DFT results

## RbPaOSe<sub>2</sub> [No. 11]
r2SCAN+rVV10 shifted to the HSE06 gap results
direct absorption onset at α = 1 μm⁻¹: 3.21 eV
theoretical blueshift of the absorption onset from the bandgap: 0.09 eV
direct absorption onset at α = 10 μm⁻¹: 3.28 eV
absorption coefficient at 589 nm from direct transitions: 0.00 per μm
ideal solar cell efficiency for a 0.5 μm thick absorber with direct absorption only: 2.9 %

## C<sub>24</sub>H<sub>38</sub>Si<sub>2</sub> [No. 2]
r2SCAN+rVV10 shifted to the HSE06 gap results
direct absorption onset at α = 1 μm⁻¹: 3.65 eV
theoretical blueshift of the absorption onset from the bandgap: 0.00 eV
direct absorption onset at α = 10 μm⁻¹: 3.65 eV
absorption coefficient at 589 nm from direct transitions: 0.00 per μm
ideal solar cell efficiency for a 0.5 μm thick absorber with direct absorption only: 0.6 %

## BaZnOS [No. 29]
r2SCAN shifted to the HSE06 gap results
direct absorption onset at α = 1 μm⁻¹: 3.10 eV
theoretical blueshift of the absorption onset from the bandgap: 0.04 eV
direct absorption onset at α = 10 μm⁻¹: 4.05 eV
absorption coefficient at 589 nm from direct transitions: 0.00 per μm
ideal solar cell efficiency for a 0.5 μm thick absorber with direct absorption only: 3.4 %

## C<sub>10</sub>H<sub>6</sub>Cl<sub>4</sub>CuF<sub>2</sub>N<sub>2</sub> [No. 2]
r2SCAN+rVV10 shifted to the HSE06 gap results
direct absorption onset at α = 1 μm⁻¹: 3.41 eV
theoretical blueshift of the absorption onset from the bandgap: 0.01 eV
direct absorption onset at α = 10 μm⁻¹: 4.90 eV
absorption coefficient at 589 nm from direct transitions: 0.00 per μm
ideal solar cell efficiency for a 0.5 μm thick absorber with direct absorption only: 0.6 %

## P<sub>2</sub>Te<sub>3</sub>O<sub>11</sub> [No. 14]
r2SCAN shifted to the HSE06 gap results
direct absorption onset at α = 1 μm⁻¹: 4.88 eV
theoretical blueshift of the absorption onset from the bandgap: 0.01 eV
direct absorption onset at α = 10 μm⁻¹: 5.22 eV
absorption coefficient at 589 nm from direct transitions: 0.00 per μm
ideal solar cell efficiency for a 0.5 μm thick absorber with direct absorption only: 0.0 %

## C<sub>16</sub>H<sub>12</sub>Ag<sub>2</sub>N<sub>8</sub> [No. 2]
r2SCAN+rVV10 shifted to the HSE06 gap results
direct absorption onset at α = 1 μm⁻¹: 3.61 eV
theoretical blueshift of the absorption onset from the bandgap: 0.04 eV
direct absorption onset at α = 10 μm⁻¹: 4.55 eV
absorption coefficient at 589 nm from direct transitions: 0.00 per μm
ideal solar cell efficiency for a 0.5 μm thick absorber with direct absorption only: 0.8 %

## ZnNiF<sub>4</sub> [No. 65]
r2SCAN+U shifted to the HSE06 gap results
direct absorption onset at α = 1 μm⁻¹: 6.52 eV
theoretical blueshift of the absorption onset from the bandgap: 0.76 eV
direct absorption onset at α = 10 μm⁻¹: 7.44 eV
absorption coefficient at 589 nm from direct transitions: 0.00 per μm
ideal solar cell efficiency for a 0.5 μm thick absorber with direct absorption only: 0.0 %

## CsRb<sub>2</sub>TiF<sub>7</sub> [No. 127]
r2SCAN shifted to the HSE06 gap results
direct absorption onset at α = 1 μm⁻¹: 5.35 eV
theoretical blueshift of the absorption onset from the bandgap: 0.33 eV
direct absorption onset at α = 10 μm⁻¹: 7.40 eV
absorption coefficient at 589 nm from direct transitions: 0.00 per μm
ideal solar cell efficiency for a 0.5 μm thick absorber with direct absorption only: 0.0 %

## RbNdMo<sub>2</sub>O<sub>8</sub> [No. 60]
r2SCAN shifted to the HSE06 gap results
remark: 4f levels left out
direct absorption onset at α = 1 μm⁻¹: 5.38 eV
theoretical blueshift of the absorption onset from the bandgap: 0.25 eV
direct absorption onset at α = 10 μm⁻¹: 5.56 eV
absorption coefficient at 589 nm from direct transitions: 0.00 per μm
ideal solar cell efficiency for a 0.5 μm thick absorber with direct absorption only: 0.0 %

## C<sub>7</sub>H<sub>8</sub>O<sub>3</sub>S [No. 19]
r2SCAN+rVV10 shifted to the HSE06 gap results
direct absorption onset at α = 1 μm⁻¹: 4.52 eV
theoretical blueshift of the absorption onset from the bandgap: 0.00 eV
direct absorption onset at α = 10 μm⁻¹: 4.55 eV
absorption coefficient at 589 nm from direct transitions: 0.00 per μm
ideal solar cell efficiency for a 0.5 μm thick absorber with direct absorption only: 0.0 %

## NaCrF<sub>6</sub> [No. 62]
r2SCAN+U shifted to the HSE06 gap results
direct absorption onset at α = 1 μm⁻¹: 2.98 eV
theoretical blueshift of the absorption onset from the bandgap: 0.08 eV
direct absorption onset at α = 10 μm⁻¹: 4.47 eV
absorption coefficient at 589 nm from direct transitions: 0.00 per μm
ideal solar cell efficiency for a 0.5 μm thick absorber with direct absorption only: 2.5 %

## CsSb<sub>2</sub>Br<sub>7</sub> [No. 2]
r2SCAN+rVV10 shifted to the HSE06 gap results
direct absorption onset at α = 1 μm⁻¹: 3.48 eV
theoretical blueshift of the absorption onset from the bandgap: 0.05 eV
direct absorption onset at α = 10 μm⁻¹: 3.55 eV
absorption coefficient at 589 nm from direct transitions: 0.00 per μm
ideal solar cell efficiency for a 0.5 μm thick absorber with direct absorption only: 1.3 %

## PbNp<sub>2</sub>Br<sub>8</sub> [No. 12]
r2SCAN+rVV10 shifted to the HSE06 gap results
direct absorption onset at α = 1 μm⁻¹: 3.12 eV
theoretical blueshift of the absorption onset from the bandgap: 0.04 eV
direct absorption onset at α = 10 μm⁻¹: 4.53 eV
absorption coefficient at 589 nm from direct transitions: 0.00 per μm
ideal solar cell efficiency for a 0.5 μm thick absorber with direct absorption only: 3.1 %

## MgVP<sub>2</sub>O<sub>7</sub> [No. 2]
r2SCAN+U shifted to the HSE06 gap results
direct absorption onset at α = 1 μm⁻¹: 4.40 eV
theoretical blueshift of the absorption onset from the bandgap: 0.87 eV
direct absorption onset at α = 10 μm⁻¹: 8.02 eV
absorption coefficient at 589 nm from direct transitions: 0.00 per μm
ideal solar cell efficiency for a 0.5 μm thick absorber with direct absorption only: 0.0 %

## YTa<sub>3</sub>O<sub>9</sub> [No. 11]
r2SCAN shifted to the HSE06 gap results
direct absorption onset at α = 1 μm⁻¹: 5.09 eV
theoretical blueshift of the absorption onset from the bandgap: 0.16 eV
direct absorption onset at α = 10 μm⁻¹: 5.25 eV
absorption coefficient at 589 nm from direct transitions: 0.00 per μm
ideal solar cell efficiency for a 0.5 μm thick absorber with direct absorption only: 0.0 %

## Na<sub>3</sub>ErCl<sub>6</sub> [No. 14]
r2SCAN+rVV10 shifted to the HSE06 gap results
remark: 4f levels left out
direct absorption onset at α = 1 μm⁻¹: 6.91 eV
theoretical blueshift of the absorption onset from the bandgap: 0.11 eV
direct absorption onset at α = 10 μm⁻¹: 6.97 eV
absorption coefficient at 589 nm from direct transitions: 0.00 per μm
ideal solar cell efficiency for a 0.5 μm thick absorber with direct absorption only: 0.0 %

## C<sub>18</sub>H<sub>20</sub>CuN<sub>2</sub>O<sub>10</sub>S<sub>2</sub> [No. 2]
r2SCAN+rVV10 shifted to the HSE06 gap results
direct absorption onset at α = 1 μm⁻¹: 4.19 eV
theoretical blueshift of the absorption onset from the bandgap: 0.62 eV
direct absorption onset at α = 10 μm⁻¹: 4.58 eV
absorption coefficient at 589 nm from direct transitions: 0.00 per μm
ideal solar cell efficiency for a 0.5 μm thick absorber with direct absorption only: 0.1 %

## Na<sub>2</sub>YCl<sub>5</sub> [No. 63]
r2SCAN+rVV10 shifted to the HSE06 gap results
direct absorption onset at α = 1 μm⁻¹: 6.35 eV
theoretical blueshift of the absorption onset from the bandgap: 0.40 eV
direct absorption onset at α = 10 μm⁻¹: 6.58 eV
absorption coefficient at 589 nm from direct transitions: 0.00 per μm
ideal solar cell efficiency for a 0.5 μm thick absorber with direct absorption only: 0.0 %

## Rb<sub>3</sub>MoF<sub>6</sub> [No. 14]
r2SCAN+U shifted to the HSE06 gap results
direct absorption onset at α = 1 μm⁻¹: 7.01 eV
theoretical blueshift of the absorption onset from the bandgap: 3.04 eV
direct absorption onset at α = 10 μm⁻¹: 8.31 eV
absorption coefficient at 589 nm from direct transitions: 0.00 per μm
ideal solar cell efficiency for a 0.5 μm thick absorber with direct absorption only: 0.0 %

## FrVI<sub>3</sub> [No. 194]
r2SCAN+U+rVV10 shifted to the HSE06 gap results
direct absorption onset at α = 1 μm⁻¹: 3.89 eV
theoretical blueshift of the absorption onset from the bandgap: 0.20 eV
direct absorption onset at α = 10 μm⁻¹: 4.74 eV
absorption coefficient at 589 nm from direct transitions: 0.00 per μm
ideal solar cell efficiency for a 0.5 μm thick absorber with direct absorption only: 0.1 %

## NdDyH<sub>2</sub>I<sub>4</sub> [No. 187]
r2SCAN+rVV10 shifted to the HSE06 gap results
remark: 4f levels left out
direct absorption onset at α = 1 μm⁻¹: 3.78 eV
theoretical blueshift of the absorption onset from the bandgap: 0.24 eV
direct absorption onset at α = 10 μm⁻¹: 4.13 eV
absorption coefficient at 589 nm from direct transitions: 0.00 per μm
ideal solar cell efficiency for a 0.5 μm thick absorber with direct absorption only: 0.3 %

## C<sub>11</sub>H<sub>12</sub>N<sub>2</sub>O<sub>4</sub>S [No. 2]
r2SCAN+rVV10 shifted to the HSE06 gap results
direct absorption onset at α = 1 μm⁻¹: 3.90 eV
theoretical blueshift of the absorption onset from the bandgap: 0.07 eV
direct absorption onset at α = 10 μm⁻¹: 4.13 eV
absorption coefficient at 589 nm from direct transitions: 0.00 per μm
ideal solar cell efficiency for a 0.5 μm thick absorber with direct absorption only: 0.1 %

## AgNO<sub>3</sub> [No. 160]
r2SCAN shifted to the HSE06 gap results
direct absorption onset at α = 1 μm⁻¹: 4.17 eV
theoretical blueshift of the absorption onset from the bandgap: 0.68 eV
direct absorption onset at α = 10 μm⁻¹: 4.58 eV
absorption coefficient at 589 nm from direct transitions: 0.00 per μm
ideal solar cell efficiency for a 0.5 μm thick absorber with direct absorption only: 0.0 %

## CsSrH<sub>2</sub>F [No. 123]
r2SCAN shifted to the HSE06 gap results
direct absorption onset at α = 1 μm⁻¹: 3.81 eV
theoretical blueshift of the absorption onset from the bandgap: 0.04 eV
direct absorption onset at α = 10 μm⁻¹: 5.25 eV
absorption coefficient at 589 nm from direct transitions: 0.00 per μm
ideal solar cell efficiency for a 0.5 μm thick absorber with direct absorption only: 0.2 %

## AgGaSiS<sub>4</sub> [No. 82]
r2SCAN shifted to the HSE06 gap results
direct absorption onset at α = 1 μm⁻¹: 3.91 eV
theoretical blueshift of the absorption onset from the bandgap: 0.35 eV
direct absorption onset at α = 10 μm⁻¹: 4.07 eV
absorption coefficient at 589 nm from direct transitions: 0.00 per μm
ideal solar cell efficiency for a 0.5 μm thick absorber with direct absorption only: 0.1 %

## Sr<sub>2</sub>PbMnBr<sub>8</sub> [No. 10]
r2SCAN+U+rVV10 shifted to the HSE06 gap results
direct absorption onset at α = 1 μm⁻¹: 4.51 eV
theoretical blueshift of the absorption onset from the bandgap: 0.24 eV
direct absorption onset at α = 10 μm⁻¹: 4.62 eV
absorption coefficient at 589 nm from direct transitions: 0.00 per μm
ideal solar cell efficiency for a 0.5 μm thick absorber with direct absorption only: 0.0 %

## Y<sub>2</sub>Cr<sub>2</sub>O<sub>7</sub> [No. 12]
r2SCAN+U shifted to the HSE06 gap results
direct absorption onset at α = 1 μm⁻¹: 3.62 eV
theoretical blueshift of the absorption onset from the bandgap: 0.05 eV
direct absorption onset at α = 10 μm⁻¹: 3.78 eV
absorption coefficient at 589 nm from direct transitions: 0.00 per μm
ideal solar cell efficiency for a 0.5 μm thick absorber with direct absorption only: 0.8 %

## NaTbO<sub>2</sub> [No. 141]
r2SCAN shifted to the HSE06 gap results
remark: 4f levels left out
direct absorption onset at α = 1 μm⁻¹: 5.71 eV
theoretical blueshift of the absorption onset from the bandgap: 0.08 eV
direct absorption onset at α = 10 μm⁻¹: 6.28 eV
absorption coefficient at 589 nm from direct transitions: 0.00 per μm
ideal solar cell efficiency for a 0.5 μm thick absorber with direct absorption only: 0.0 %

## SrH<sub>4</sub>P<sub>2</sub>O<sub>6</sub> [No. 2]
r2SCAN+rVV10 shifted to the HSE06 gap results
direct absorption onset at α = 1 μm⁻¹: 8.52 eV
theoretical blueshift of the absorption onset from the bandgap: 0.10 eV
direct absorption onset at α = 10 μm⁻¹: 8.69 eV
absorption coefficient at 589 nm from direct transitions: 0.00 per μm
ideal solar cell efficiency for a 0.5 μm thick absorber with direct absorption only: 0.0 %

## FeNbO<sub>4</sub> [No. 119]
r2SCAN+U shifted to the HSE06 gap results
direct absorption onset at α = 1 μm⁻¹: 3.52 eV
theoretical blueshift of the absorption onset from the bandgap: 0.69 eV
direct absorption onset at α = 10 μm⁻¹: 3.98 eV
absorption coefficient at 589 nm from direct transitions: 0.00 per μm
ideal solar cell efficiency for a 0.5 μm thick absorber with direct absorption only: 1.2 %

## CsYBeSe3 [Cmcm]
r2SCAN+rVV10 shifted to the HSE06 gap results
direct absorption onset at α = 1 μm⁻¹: 3.06 eV
theoretical blueshift of the absorption onset from the bandgap: 0.13 eV
direct absorption onset at α = 10 μm⁻¹: 3.71 eV
absorption coefficient at 589 nm from direct transitions: 0.00 per μm
ideal solar cell efficiency for a 0.5 μm thick absorber with direct absorption only: 3.6 %

## CsNa2BiCl6 [R3]
r2SCAN shifted to the HSE06 gap+SOC results
direct absorption onset at α = 1 μm⁻¹: 3.96 eV
theoretical blueshift of the absorption onset from the bandgap: 0.03 eV
direct absorption onset at α = 10 μm⁻¹: 3.96 eV
absorption coefficient at 589 nm from direct transitions: 0.00 per μm
ideal solar cell efficiency for a 0.5 μm thick absorber with direct absorption only: 0.0 %